| Crystal | System | Theory | Remark | Result |
|---|---|---|---|---|
| near-interface V_Ga at Al2O3/Ga-terminated GaAs(001) | interface 1 (Al2O3 on the upper cation-terminated (001) face of GaAs), 6.1 Å into GaAs, bonded to 4 As | TASK | one site in one model; not converged with the cell's size; the same calculation in HSE06 missed its lab check | Et − Ev (-2/-3), GaAs 0.66 eV |
| near-interface Ga vacancy, HfO2 on (110) GaAs | 1.1 Å deep in GaAs, measured from interface 2 (lower (110) face of GaAs against HfO2), 3 As + 1 O neighbours | hybrid DFT (HSE06) | one site in one model; one charge is only metastable; includes a wider rearrangement of the stack; the defect moves or rebonds away from this site; not converged with the cell's size; this method missed its lab check | Et − Ev (-1/-2), GaAs 1.51 eV; energy from the -1/-2 defect transition level up to the GaAs CBM -0.26 eV; (-1/-2) charge transition level above the VBM of amorphous HfO2 4.63 eV; energy from the -1/-2 transition level up to the amorphous HfO2 CBM 0.93 eV |